Calculated properties

At the DFT-r2SCAN level, an O atom (bonded to 1 Ga and 3 Zn; to 2 Ga and 2 Zn without the defect; 2.93 Å from the defect) at an O vacancy holding one H (charge -1; as H on metal; the missing O was bonded to 1 In and 2 Zn; nearest metals Zn at 1.2 Å, In at 1.9 Å, Zn at 2.1 Å, Ga at 3.1 Å and Zn at 3.7 Å) in low-density amorphous structure of InGaZnO₄ at 5.53 grams per cubic centimetre (remark: such values missed their lab check; a learned potential made the glass; metals trap two of the electrons, and in HSE06 such forms are almost never as stable as charge +1; includes a lasting rearrangement of the glass) shows a ¹⁷O quadrupolar coupling constant C_Q of 2.31 MHz and an EFG asymmetry parameter η of 0.66.